Computed values

Calculations on a pair made of Be substituting for Ga and Ga on the As site in GaAs (net charge -1 e) with r2SCAN meta-GGA yield a Bader charge of As (mean over 2 atoms 5.1 Å from the defect's centre) of -0.67 e and a Bader charge of As (one atom 5.2 Å from the defect's centre) of -0.67 e.